tetragonal ZrO₂ (001) on PbTe (100) was studied in r2SCAN+rVV10, where its work of separation equals 0.39 J m⁻², its shortest interatomic distance across the interface equals 2.69 angstrom and its interfacial dipole equals 0.33 eV.